Compound	Space group	System	Functional	Result
Fe2CuAl3	P4/mmm	-	DFT (PBEsol)	lowest ω_opt(Γ) (< 0 if imaginary) 151.0 cm-1
NaRhSe2	R3m	Cl-on-Se substitution (site 1 of 2), doped with 25% chlorine	WC	calculated ε(lowest unoccupied) − ε(highest occupied) 0.000 eV
Au2O3	Fdd2	-	hybrid DFT (HSE06)	calculated band gap Eg 2.55 eV
Zr5TiN6	P-3m1	-	DFT (r2SCAN)	unit-cell parameter a 3.208 Å; length of lattice vector c 15.66 Å